Calculated properties

Crystal; Symmetry; Case; Theory; Theoretical E_gap [eV]; experiment
Ca2 O6 Ti1 Zr1; Amm2, No. 38; fixed Sr2ZrTiO6 cell; PBE; 2.39; -
InGaSb2; Cm; -; PBEsol; 0.00; Ga0.5In0.5Sb (alloy, F-43m): band gap = 0.34 eV
Mo2 Pt1 Rh1; Pmm2, No. 25; under biaxial strain of -0.8% in the (100) plane; PBEsol; 0.00; -
monoclinic HfO2; P21/c; -; HSE06@PBE; 5.78; band gap = 5.8 eV (monoclinic)